1. ordered Zr0.5Hf0.5N (space group P4/mmm, tetragonal): PET-OMat-S (machine-learned potential) energy of formation -1.81 eV/atom